{"formula": "CeSi (cerium silicide)", "sg": "#62", "case": "+1.6% uniaxial strain parallel to [010]", "xc": "GGA-PBEsol", "longest center-to-vertex distance in the Ce coordination polyhedron [Å]": 3.148, "mean strain normal to the load axis [%]": -0.464}